F diffusion along the coincidence interface of Rh(111) with two sheets of graphene, supercell with 13:16 surface unit cells, rotation angle 13.9°, in-plane strains in graphene of -1.6% and -1.6% by RPBE+D4 (remark: the same calculation in r2SCAN missed its lab check; an idealized interface; its electronic state is unsure; its dispersion energy is unsure) → energy of substitutional F relative to the lowest-energy F configuration there 0.93 eV, energy difference between interstitial F and the most stable state of F there 0.00 eV